[HSE06] indium gallium zinc oxide in P2/m, point defect Au_Ga, Ga and Zn ordered in rows, charge -1, spin 1/2, about Cs symmetry, nucleus: Au with 5 O at 2.07 to 2.35 Å, part of the defect and with the most spin (remark: transition-metal guests' couplings missed their lab check; the orbital term is left out, and may be large): ¹⁹⁷Au hyperfine A-tensor eigenvalue closest to zero = -29.1 MHz, principal component of the ¹⁹⁷Au HFC tensor with the middle absolute value = 33.3 MHz, largest-magnitude principal value of the ¹⁹⁷Au hyperfine tensor = -49.3 MHz, core-polarization term of ¹⁹⁷Au A_iso = -90.5 MHz